1. gaseous RhCp(C4H6)⁻, anion of: (butadiene)(cyclopentadienyl)rhodium: ωB97M-V//ωB97X-D3(BJ) (remark: the ion is at best metastable) GS spin multiplicity 2